First-principles data

Pb6SiO8 in F-43m by PBEsol -> εs 11.9
Cs2ZrBr3Cl3 in P1 by PET-OMAD-S (machine-learned potential) -> B0 11 GPa
In2BiSbS6 in Pmn2_1, -0.75% biaxial strain in the (100) plane by MACE-MPA-0 (machine-learned potential) -> energy relative to the unstrained structure 0.363 meV atom⁻¹, mean in-plane stress σ∥ (positive = tensile) -0.313 GPa
TiCoAl2 in P4/mmm by mBEEF -> volume per atom 14.1 Å³/atom
InGa2Zn in R-3m by BLYP -> electronic DOS in a window of about ±0.2 eV centered on the Fermi energy 0.372 states/eV per atom, average vF 12.88 10⁵ m/s
Rb2K3AgO2Te in Pmm2 by r2SCAN -> ρ 3.243 g/cm³, ⟨dNN⟩ 2.596 angstrom, a-axis length 5.374 angstrom, b 5.523 angstrom, cell parameter along the c axis 9.588 angstrom, mean interatomic distance between rubidium and its 2 nearest neighbouring atoms 2.781 angstrom
Ru5Ni in P-6m2, on the lattice of Ru5Pt by HSE06 -> electronic DOS in a window of about ±0.2 eV centered on the Fermi energy 0.742 states/eV per atom
HgBiOS in C2 by PBEsol -> volume per atom 20.8 Å³/atom
AgCuHgSnTe4 in I-4, at 2 GPa by HSE12s -> theoretical direct gap Eg,dir 0.419 eV
ordered ScSe0.5Te0.5 in R-3m by HSE06 -> Debye temperature from elastic constants 288.5 K
TaW3Mo4 in Pmmm by PBEsol -> electronic DOS in a window of about ±0.2 eV centered on the Fermi energy 0.530 states/eV per atom
MgAgSe2O6 in C2/m by HSE12 -> volume per atom 14.8 Å³/atom